First-principles data

gas-phase dissociative ionization e⁻ + PH2(OMe) → PH(OMe)⁺ + H + 2 e⁻ by B2GP-PLYP-D3(BJ)//ωB97X-D3(BJ) (remark: not checked against measurements) -> thermochemical threshold at 0 K 11.03 eV
ionizing electron–AsCl2(NCO) collision in the gas phase that yields the AsCl2 cation, a neutral NCO fragment and 2 free electrons by r2SCAN-D4//ωB97X-D3(BJ) (remark: not checked against measurements) -> thermochemical threshold at 0 K 11.80 eV
gas-phase dissociative ionization e⁻ + SiMe3F → SiMe3⁺ + F + 2 e⁻ by B2GP-PLYP-D3(BJ)//ωB97X-D3(BJ) (remark: not checked against measurements) -> thermochemical threshold at 0 K 12.98 eV
ionizing electron–ZnH(SiH3) collision in the gas phase that yields the ZnH cation, a neutral SiH3 fragment and 2 free electrons by r2SCAN-D4//ωB97X-D3(BJ) (remark: not checked against measurements) -> thermochemical threshold at 0 K 10.87 eV
gas-phase dissociative electron attachment e⁻ + nPrOH → nPr + OH⁻, parent molecule: 1-propanol by B2GP-PLYP-D3(BJ)//ωB97X-D3(BJ) (remark: not checked against measurements) -> thermochemical threshold at 0 K 2.15 eV
gas-phase dissociative ionization e⁻ + InMe(NMe3) → In(NMe3) + CH3⁺ + 2 e⁻ by CCSD(T)//ωB97X-D3(BJ) (remark: not checked against measurements) -> thermochemical threshold at 0 K 12.12 eV
gas-phase dissociative ionization e⁻ + HfF(NMe2) → HfF⁺ + NMe2 + 2 e⁻ by B2GP-PLYP-D3(BJ)//ωB97X-D3(BJ) (remark: not checked against measurements) -> thermochemical threshold at 0 K 11.18 eV
process WHCl3(g) + e⁻ → WCl3(g) + H⁺(g) + 2e⁻ by r2SCAN-D4//ωB97X-D3(BJ) (remark: not checked against measurements) -> thermochemical threshold at 0 K 16.48 eV
the gas-phase dissociative ionization e⁻ + TaO2Cl → TaO2⁺ + Cl + 2 e⁻ by B2GP-PLYP-D3(BJ)//ωB97X-D3(BJ) (remark: not checked against measurements) -> thermochemical threshold at 0 K 13.12 eV
gas-phase dissociative electron attachment e⁻ + RhCp(chd) → Rh(chd)⁻ + Cp, chd: 1,3-cyclohexadiene by ωB97M-V//ωB97X-D3(BJ) (remark: not checked against measurements) -> thermochemical threshold at 0 K 4.12 eV
gas-phase dissociative ionization e⁻ + AlCl(OiPr) → AlCl + OiPr⁺ (rearranged) + 2 e⁻ by ωB97M-V//ωB97X-D3(BJ) (remark: not checked against measurements; unsure, as CCSD(T) disagrees) -> thermochemical threshold at 0 K 8.22 eV
gas-phase EI fragmentation RhCl(PF3) + e⁻ → [Rh(PF3)]⁺ + Cl + 2e⁻ by PBE0-D3(BJ)//ωB97X-D3(BJ) (remark: not checked against measurements; a ground state's spin is unsure) -> thermochemical threshold at 0 K 10.97 eV
gas-phase dissociative electron attachment e⁻ + AuMe(CNMe) → Au(CNMe) + CH3⁻, CNMe: methyl isocyanide by PBE0-D3(BJ)//ωB97X-D3(BJ) (remark: not checked against measurements) -> thermochemical threshold at 0 K 3.52 eV
the gas-phase ion-pair formation e⁻ + AgCl(NH3) → Ag(NH3)⁺ + Cl⁻ + e⁻ by CCSD(T)//ωB97X-D3(BJ) (remark: not checked against measurements) -> thermochemical threshold at 0 K 6.53 eV
process GaClI(g) + e⁻ → GaCl(g) + I⁺(g) + 2e⁻ by ωB97M-V//ωB97X-D3(BJ) (remark: not checked against measurements) -> thermochemical threshold at 0 K 11.08 eV
gas-phase dissociative ionization e⁻ + AlMe(NH2)2 → AlMe(NH2) + NH2⁺ + 2 e⁻ by ωB97M-V//ωB97X-D3(BJ) (remark: not checked against measurements) -> thermochemical threshold at 0 K 15.81 eV
gas-phase ion-pair dissociation e⁻ + TeOCl → TeCl⁺ + O⁻ + e⁻ by B2GP-PLYP-D3(BJ)//ωB97X-D3(BJ) (remark: not checked against measurements) -> thermochemical threshold at 0 K 10.98 eV
gas-phase dissociative electron attachment e⁻ + HiPr-fmd → CH3CHNCHNHCH(CH3)2⁻ + CH3, parent molecule: N,N'-diisopropylformamidine by B2GP-PLYP-D3(BJ)//ωB97X-D3(BJ) (remark: not checked against measurements) -> thermochemical threshold at 0 K 3.24 eV
gas-phase ion-pair formation e⁻ + ZrMeCl2 → ZrCl2⁺ + CH3⁻ + e⁻ by r2SCAN-D4//ωB97X-D3(BJ) (remark: not checked against measurements) -> thermochemical threshold at 0 K 10.31 eV
gas-phase ion-pair dissociation e⁻ + WCl3Br2 → WCl3Br⁺ + Br⁻ + e⁻ by PBE0-D3(BJ)//ωB97X-D3(BJ) (remark: not checked against measurements) -> thermochemical threshold at 0 K 6.89 eV
the gas-phase dissociative electron attachment e⁻ + AlMe2(vinyl) → AlMe2⁻ + C2H3 by r2SCAN-D4//ωB97X-D3(BJ) (remark: not checked against measurements) -> thermochemical threshold at 0 K 2.90 eV
the gas-phase dissociative ionization e⁻ + Si(SiH3)Cl2 → Si(SiH3)Cl + Cl⁺ + 2 e⁻ by PBE0-D3(BJ)//ωB97X-D3(BJ) (remark: not checked against measurements) -> thermochemical threshold at 0 K 16.70 eV
process RuOCl(g) + e⁻ → RuCl(g) + O⁺(g) + 2e⁻ by B2GP-PLYP-D3(BJ)//ωB97X-D3(BJ) (remark: not checked against measurements; a ground state's spin is unsure) -> thermochemical threshold at 0 K 18.52 eV
gas-phase dissociative electron attachment e⁻ + Al(tBu)Cl2 → Al(tBu)Cl + Cl⁻ by B2GP-PLYP-D3(BJ)//ωB97X-D3(BJ) (remark: not checked against measurements) -> thermochemical threshold at 0 K 1.49 eV